OsSbS in #14, (001) face, film thickness 11.6 Å | PET-OMat-S (machine-learned potential) | E<sub>surf</sub> 1.18 J/m^2